Calculated properties

Crystal & Symmetry & Functional & Result \\
\hline
K3Ca2UTe6 & C2/m & r2SCAN+rVV10 & minimum U–Te interatomic distance 3.01 Å; minimum Ca–Te interatomic distance 3.18 Å; minimum K–Te interatomic distance 3.45 Å \\
rhombohedral ZnAl$_4$ & R-3m, no. 166 & r²SCAN & minimum Zn–Al interatomic distance 2.76 Å; shortest Al–Al bond length 2.82 Å \\
orthorhombic CaAuGe$_2$ & Cmcm, no. 63 & r²SCAN & shortest Ge–Ge bond length 2.45 Å; minimum Au–Ge interatomic distance 2.47 Å; minimum Ca–Au interatomic distance 3.25 Å \\
rhombohedral Y$_4$PtZn$_2$Al & R-3m, no. 166 & r²SCAN & minimum Y–Pt interatomic distance 2.94 Å; minimum Y–Zn interatomic distance 2.99 Å; minimum Y–Al interatomic distance 3.12 Å \\
monoclinic TaVFe$_2$Sb$_2$ & Pm, no. 6 & r²SCAN & minimum Fe–Sb interatomic distance 2.48 Å; minimum V–Fe interatomic distance 2.49 Å; minimum Ta–Fe interatomic distance 2.54 Å \\
Zr2Co12B7 & P-6 & r²SCAN & minimum Co–B interatomic distance 1.97 Å; minimum Zr–B interatomic distance 2.59 Å \\
CsRu(AsO4)2 & P-3 & r²SCAN & minimum As–O interatomic distance 1.63 Å; minimum Ru–O interatomic distance 1.94 Å; minimum Cs–O interatomic distance 3.16 Å \\
Ba5CaGa4 & C2/m & r²SCAN & shortest Ga–Ga bond length 2.76 Å; minimum Ca–Ga interatomic distance 3.04 Å; minimum Ba–Ga interatomic distance 3.35 Å \\
rhombohedral Sc$_2$SnC & R-3m, no. 166 & r²SCAN & minimum Sc–C interatomic distance 2.29 Å; minimum Sc–Sn interatomic distance 3.17 Å \\
rhombohedral Mg$_2$Fe$_3$Sb & R-3m, no. 166 & r²SCAN & shortest Fe–Fe bond length 2.58 Å; minimum Fe–Sb interatomic distance 2.59 Å; minimum Mg–Fe interatomic distance 3.00 Å \\
monoclinic Sc$_{12}$C$_5$S & C2/m, no. 12 & r²SCAN & minimum Sc–C interatomic distance 2.29 Å; minimum Sc–S interatomic distance 2.51 Å \\
purpurite (MnPO$_4$) & - & r2SCAN+U & minimum P–O interatomic distance 1.52 Å; minimum Mn–O interatomic distance 1.86 Å \\